compound  symmetry  functional  atomic volume [Å^3/atom]
intermetallic PdAl$_{2}$  Fm$\bar{3}$m, No. 225  rev-vdW-DF2  17.3